DFT results

When RuCd₂ (space group No. 140) is calculated with r2SCAN+D3(BJ), the volume is 19 Å3/atom.